Simulation summary

## Sn₂Cu₃Ag₃ (space group #25), -3% equibiaxial strain in (001), other strain components zero
PET-OMat-S (machine-learned potential) results
energy relative to the unstrained cell: 20.34 meV/atom
mean in-plane stress, positive in tension: -6.995 GPa

## zinc-blende InN, +3% strain along the [110] axis, no transverse cell relaxation
GFN1-xTB (tight binding) results
energy relative to the unstrained cell: 5.491 meV/atom
uniaxial stress, positive in tension: 3.454 GPa

## ZrI₄ (space group #215), under biaxial strain of -2% in the (001) plane
rev-vdW-DF2 results
energy relative to the unstrained cell: 1.675 meV/atom
mean in-plane stress, positive in tension: -0.298 GPa

## K₂Sb₂Al₂O₇ (space group #164), applied [11̄00]–[0001] shear of +1.2%
r²SCAN+D3(BJ)-ATM results
energy relative to the unstrained cell: 0.102 meV/atom
shear stress: 0.162 GPa

## BN (space group #42), +2% strain along the [010] axis, no transverse cell relaxation
vdW-DF-cx results
energy relative to the unstrained cell: 0.594 meV/atom
uniaxial stress, positive in tension: 0.945 GPa

## Ti3NbC4 (space group P-43m), +1% uniaxial strain along [110]
SevenNet-l3i5 (machine-learned potential) results
energy relative to the unstrained cell: 0.550 meV/atom
uniaxial stress, positive in tension: 1.299 GPa

## SiGe (space group Pmma), +2% biaxial strain in the (010) plane
Tersoff (force field) results
energy relative to the unstrained cell: 9.688 meV/atom
mean in-plane stress, positive in tension: 3.543 GPa

## cubic perovskite TiLaO₃, under biaxial strain of -1.2% in the (001) plane
PET-MAD-S 1.6 (machine-learned potential) results
energy relative to the unstrained cell: 4.147 meV/atom
mean in-plane stress, positive in tension: -4.651 GPa

## GeSb₂Se₄, freestanding sheet, under an in-plane biaxial strain of -0.8%
rev-vdW-DF2 results
energy relative to the unstrained cell: 1.040 meV/atom
mean in-plane stress, positive in tension: -1.029 N/m

## β-cristobalite SiO₂ (space group #122), under biaxial strain of +1% in the (001) plane
BKS (force field) results
remark: doubtful
energy relative to the unstrained cell: 1.432 meV/atom
mean in-plane stress, positive in tension: 1.354 GPa

## TiZrBa₂O₆ (space group #123), uniaxially strained by +0.8% along [110]
r²SCAN results
energy relative to the unstrained cell: 0.648 meV/atom
uniaxial stress, positive in tension: 2.095 GPa

## In₂TeSe (space group #187), under biaxial strain of +3% in the (0001) plane
LDA results
energy relative to the unstrained cell: 11.88 meV/atom
mean in-plane stress, positive in tension: 1.938 GPa

## YLaTe₆, freestanding sheet, under an in-plane biaxial strain of +0.75%
PET-OMat-S (machine-learned potential) results
energy relative to the unstrained cell: 1.442 meV/atom
mean in-plane stress, positive in tension: 1.243 N/m

## ZrTiGe2Si2 (space group F222), +1.5% biaxial strain in the (001) plane, other dimensions held
PET-OMat-S (machine-learned potential) results
energy relative to the unstrained cell: 5.634 meV/atom
mean in-plane stress, positive in tension: 3.542 GPa

## anatase TiO₂ (space group #141), under biaxial strain of -2% in the (100) plane
GFN1-xTB (tight binding) results
energy relative to the unstrained cell: 3.538 meV/atom
mean in-plane stress, positive in tension: -3.064 GPa

## Rh2O3(III)-type In₂O₃, under biaxial strain of +1.5% in the (001) plane
GGA-PBE results
energy relative to the unstrained cell: 3.614 meV/atom
mean in-plane stress, positive in tension: 3.138 GPa

## In₂CaSi₂ (space group #99), under biaxial strain of -1% in the (001) plane
r²SCAN results
energy relative to the unstrained cell: 1.878 meV/atom
mean in-plane stress, positive in tension: -1.120 GPa

## NiCo₃Fe₂ (space group #8), +2.25% equibiaxial strain in (100), other strain components zero
GGA-PBE results
remark: doubtful
energy relative to the unstrained cell: 14.72 meV/atom

## Mn₂RbKF₆ (space group #225), +2.25% equibiaxial strain in (001), other strain components zero
CHGNet 0.3.0+D3(BJ) (machine-learned potential) results
energy relative to the unstrained cell: 6.442 meV/atom
mean in-plane stress, positive in tension: 2.814 GPa

## Cu₅Co₆Ru₃ (space group #156), uniaxially strained by -0.5% along [0001]
PET-OMat-S (machine-learned potential) results
energy relative to the unstrained cell: 0.243 meV/atom
uniaxial stress, positive in tension: -1.307 GPa

## ZnMgO₂ (space group #115), applied [100]–[001] shear of +5.4%
AM05 results
energy relative to the unstrained cell: 7.601 meV/atom
shear stress: 3.755 GPa

## SnGe (space group #186), uniaxially strained by -0.8% along [112̄0]
GFN1-xTB (tight binding) results
energy relative to the unstrained cell: 0.387 meV/atom
uniaxial stress, positive in tension: -0.544 GPa

## Sn₂Au₂Ag₃Pd (space group #6), +1% equibiaxial strain in (010), other strain components zero
PET-OMat-S (machine-learned potential) results
energy relative to the unstrained cell: 2.154 meV/atom
mean in-plane stress, positive in tension: 1.784 GPa

## Cr₂Si (space group #164), under biaxial strain of -1.6% in the (112̄0) plane
PET-OMat-S (machine-learned potential) results
energy relative to the unstrained cell: 5.646 meV/atom
mean in-plane stress, positive in tension: -4.976 GPa

## Si₅GeN₈ (space group #6), uniaxially strained by -2.4% along [010]
PET-MAD-S 1.6 (machine-learned potential) results
energy relative to the unstrained cell: 9.877 meV/atom
uniaxial stress, positive in tension: -12.29 GPa

## Ba2CaWS6 (space group I4/m), +2% biaxial strain in the (100) plane
GGA-PBEsol results
energy relative to the unstrained cell: 5.282 meV/atom
mean in-plane stress, positive in tension: 1.792 GPa

## IrTi₃Si₄ (space group #6), under biaxial strain of -0.8% in the (001) plane
PET-OMat-S (machine-learned potential) results
energy relative to the unstrained cell: 1.347 meV/atom
mean in-plane stress, positive in tension: -1.827 GPa

## rutile GeO₂, +2.4% equibiaxial strain in (001), other strain components zero
r²SCAN results
energy relative to the unstrained cell: 15.38 meV/atom
mean in-plane stress, positive in tension: 10.16 GPa

## AlN, freestanding sheet, uniaxial strain of +0.8% parallel to the shortest primitive vector
GGA-PBEsol results
energy relative to the unstrained cell: 0.920 meV/atom
uniaxial stress, positive in tension: 0.889 N/m

## atokite (SnPd₃), uniaxially strained by +1% along [111]
GGA-PBEsol results
energy relative to the unstrained cell: 0.992 meV/atom
uniaxial stress, positive in tension: 2.131 GPa

## tetragonal LaC₂ (space group #139), uniaxially strained by +1.6% along [001]
MACE-MPA-0 (machine-learned potential) results
energy relative to the unstrained cell: 4.493 meV/atom
uniaxial stress, positive in tension: 5.126 GPa

## PbSi₃Ge₄ (space group #38), applied [001]–[010] shear of +6.75%
PET-OMat-S+D3(BJ) (machine-learned potential) results
energy relative to the unstrained cell: 15.51 meV/atom
shear stress: 3.072 GPa